DFT results

r²SCAN gives CaPtF5 (#15) an average Bader charge of Ca of 1.72 e, an average Bader charge of Pt of 1.68 e and an average Bader charge of F of -0.68 e.
r²SCAN gives Ca2Ni5Zn5 (#47) an average Bader charge of Ca of 1.37 e, an average Bader charge of Ni of -0.44 e and an average Bader charge of Zn of -0.11 e.
r²SCAN+U predicts that CaFeO(AsO4) (#19) has an average Bader charge of Ca of 1.66 e, an average Bader charge of Fe of 1.92 e, an average Bader charge of As of 2.80 e and an average Bader charge of O of -1.28 e.
r²SCAN+rVV10 predicts that IrNb3S8 (C2/c) has an average Bader charge of Ir of 0.45 e, an average Bader charge of Nb of 1.85 e and an average Bader charge of S of -0.75 e.
r²SCAN+rVV10 gives Hg2ReO5 (#2) an average Bader charge of Hg of 0.89 e, an average Bader charge of Re of 2.92 e and an average Bader charge of O of -0.94 e.
r²SCAN gives YZr6Sn4 (R-3m) an average Bader charge of Y of 1.61 e, an average Bader charge of Zr of 0.79 e and an average Bader charge of Sn of -1.58 e.
r²SCAN predicts that ordered SrCu3Ga0.5Al0.5 (#166) has an average Bader charge of Sr of 1.38 e, an average Bader charge of Cu of -0.62 e, an average Bader charge of Ga of -0.19 e and an average Bader charge of Al of 1.13 e.
r²SCAN gives manganese(II) borohydride (#118) an average Bader charge of Mn of 1.39 e, an average Bader charge of B of 1.77 e and an average Bader charge of H of -0.62 e.
r²SCAN+rVV10 gives C10H7NS (#2) an average Bader charge of C of 0.06 e, an average Bader charge of H of 0.07 e, an average Bader charge of N of -1.30 e and an average Bader charge of S of 0.26 e.
r²SCAN+rVV10 gives C28H32N2O4S4 (#2) an average Bader charge of C of 0.01 e, an average Bader charge of H of 0.05 e, an average Bader charge of O of -1.37 e, an average Bader charge of N of -1.36 e and an average Bader charge of S of 1.55 e.
r²SCAN predicts that BT2 (#5) has an average Bader charge of Ba of 1.63 e, an average Bader charge of Ti of 2.29 e and an average Bader charge of O of -1.24 e.
r²SCAN predicts that Ba2AgIn3 (Cm) has an average Bader charge of Ba of 1.19 e, an average Bader charge of Ag of -0.72 e and an average Bader charge of In of -0.56 e.
r²SCAN+rVV10 predicts that K2TlAgBr4 (#63) has an average Bader charge of K of 0.83 e, an average Bader charge of Tl of 0.72 e, an average Bader charge of Ag of 0.43 e and an average Bader charge of Br of -0.70 e.
r²SCAN+U predicts that Y2NiAlO6 (P21/c) has an average Bader charge of Y of 2.24 e, an average Bader charge of Ni of 1.45 e, an average Bader charge of Al of 2.58 e and an average Bader charge of O of -1.42 e.
r²SCAN+rVV10 gives NaPbYBr6 (#163) an average Bader charge of Na of 0.87 e, an average Bader charge of Pb of 1.26 e, an average Bader charge of Y of 2.10 e and an average Bader charge of Br of -0.71 e.
r²SCAN gives SrLaAuSn (F-43m) an average Bader charge of Sr of 1.35 e, an average Bader charge of La of 1.48 e, an average Bader charge of Au of -1.25 e and an average Bader charge of Sn of -1.58 e.
r²SCAN predicts that Sc4RhAl3 (#123) has an average Bader charge of Sc of 1.38 e, an average Bader charge of Rh of -1.88 e and an average Bader charge of Al of -1.21 e.
r²SCAN gives Ni2RuRh (#8) an average Bader charge of Ni of 0.08 e, an average Bader charge of Ru of 0.03 e and an average Bader charge of Rh of -0.19 e.
r²SCAN predicts that Y2Co5Ga4 (#69) has an average Bader charge of Y of 1.73 e, an average Bader charge of Co of -0.51 e and an average Bader charge of Ga of -0.23 e.
r²SCAN predicts that Mo2Ni3Si (P63/mmc) has an average Bader charge of Mo of 0.60 e, an average Bader charge of Ni of -0.44 e and an average Bader charge of Si of 0.12 e.
r²SCAN predicts that W5RuPt4 (P4/mmm) has an average Bader charge of W of 0.79 e, an average Bader charge of Ru of -0.59 e and an average Bader charge of Pt of -0.84 e.
r²SCAN gives Y3GaAl3 (#44) an average Bader charge of Y of 1.41 e, an average Bader charge of Ga of -1.99 e and an average Bader charge of Al of -0.75 e.
r²SCAN predicts that Mg5Ag3In (#193) has an average Bader charge of Mg of 1.49 e, an average Bader charge of Ag of -2.30 e and an average Bader charge of In of -0.53 e.
r²SCAN predicts that Ta4Ru5Zn (#123) has an average Bader charge of Ta of 1.28 e, an average Bader charge of Ru of -1.07 e and an average Bader charge of Zn of 0.24 e.